DFT results

Sc4RuRh2Sn (R-3m, no. 166), neutral Sc-on-Ru antisite, 32-atom cell, μ_i = μ_i(pure element) | r2SCAN | energy of formation 2.3 eV
ZrTi2O6 (C2, no. 5), neutral missing O atom (site 1 of 3), 36-atom cell, μ_i = μ_i(pure element) | PBEsol | energy of formation 6.2 eV
MgYAgCu (F-43m, no. 216), neutral missing Mg atom, 32-atom cell, μ_i = μ_i(pure element) | HSE06 (remark: doubtful: it includes the strain energy of another functional's geometry) | energy of formation 1.8 eV
BaLaBi (I4/mmm, no. 139), neutral missing La atom, 30-atom cell, μ_i = μ_i(pure element) | r2SCAN+SOC (remark: doubtful: it includes the strain energy of another functional's geometry) | energy of formation 0.7 eV
Nb3VN4 (P3m1, no. 156), neutral missing Nb atom (site 3 of 3), 32-atom cell, μ_i = μ_i(pure element) | r2SCAN-L (remark: doubtful: it includes the strain energy of another functional's geometry) | energy of formation 2.9 eV
Zn2V3MnO8 (C2/m), neutral V vacancy (site 1 of 2), 28-atom cell, from the pure elements | PBEsol | energy of formation 2.7 eV
La4Zn3Bi8 (Fmm2), neutral Zn-on-Bi antisite (site 2 of 3), 30-atom cell, from the pure elements | LDA (remark: doubtful: it includes the strain energy of another functional's geometry) | energy of formation 1.4 eV
MgZn2S2Te (P3m1), neutral Mg vacancy, 54-atom cell, from the pure elements | PET-OMat-S (machine-learned potential) | energy of formation 3.7 eV
Sc6ZrS8 (Fm-3m), neutral N interstitial, 30-atom cell, from the pure elements | r2SCAN | energy of formation 1.4 eV
AgSO4 (P-1, no. 2), neutral missing O atom (site 2 of 4), 36-atom cell, μ_i = μ_i(pure element) | HSE06 (remark: doubtful: it includes the strain energy of another functional's geometry) | energy of formation 1.3 eV
Ta2Pt2Se5Te3 (P3m1), neutral Li interstitial, 36-atom cell, from the pure elements | SOGGA (remark: doubtful: it includes the strain energy of another functional's geometry) | energy of formation -1.3 eV
Hf10Ga6C (P-31m), neutral Ga interstitial, 34-atom cell, from the pure elements | MS-B86bl (remark: doubtful: it includes the strain energy of another functional's geometry) | energy of formation 0.5 eV
Ca4Au3Sb (I4/mmm, no. 139), neutral missing Sb atom, 32-atom cell, μ_i = μ_i(pure element) | mBEEF (remark: doubtful: it includes the strain energy of another functional's geometry) | energy of formation 1.9 eV
Au3In (Pm-3m, no. 221), neutral C interstitial defect, supercell of 32 atoms, under gold-rich conditions | r2SCAN (remark: doubtful) | energy of formation 3.7 eV
CdZn2S3 (Cm, no. 8), neutral missing Zn atom (site 4 of 4), 36-atom cell, μ_i = μ_i(pure element) | r2SCAN | energy of formation 4.5 eV
YTlSeTe (R3m, no. 160), neutral missing Tl atom, 28-atom cell, μ_i = μ_i(pure element) | r2SCAN+SOC (remark: doubtful: it includes the strain energy of another functional's geometry) | energy of formation 1.0 eV
Hf2TiTaN (P4/mmm), neutral Hf vacancy, 40-atom cell, from the pure elements | r2SCAN | energy of formation 4.4 eV
YRh2Pt (C2/m, no. 12), neutral missing Pt atom (site 2 of 2), 36-atom cell, μ_i = μ_i(pure element) | SG4 (remark: doubtful: it includes the strain energy of another functional's geometry) | energy of formation 2.3 eV
In3AlAs2Sb2 (Amm2), neutral F interstitial, 32-atom cell, from the pure elements | SevenNet-l3i5 (machine-learned potential) | energy of formation -3.4 eV
NbVP (P31m), neutral Nb vacancy, 27-atom cell, from the pure elements | LDA (remark: doubtful: it includes the strain energy of another functional's geometry) | energy of formation 3.3 eV
MgPb2SnTe4 (P2/m, no. 10), neutral Mg self-interstitial, 32-atom cell, μ_i = μ_i(pure element) | rVV10 (remark: doubtful: it includes the strain energy of another functional's geometry) | energy of formation 1.2 eV
Sn2Si6C5Ge3 (Pm), neutral Ge-on-Sn antisite (next to 3 C and 1 Ge), 32-atom cell, from the pure elements | HSE06 (remark: doubtful: it includes the strain energy of another functional's geometry) | energy of formation -0.4 eV
Cd3Zn2S4Te (Imm2), neutral Cd vacancy (site 3 of 3), 30-atom cell, from the pure elements | HSE06 (remark: doubtful: it includes the strain energy of another functional's geometry) | energy of formation 4.7 eV
KAgRuF6 (P312, no. 149), neutral H interstitial defect, 27-atom cell, μ_i = μ_i(pure element) | SOGGA (remark: doubtful: it includes the strain energy of another functional's geometry) | energy of formation -0.2 eV